Formula, Symmetry, Case, Method, Calculated direct band gap [eV]
NaCl₃, R3̄m, uniaxial strain ε = +1% along [11̄00], DSH, 5.540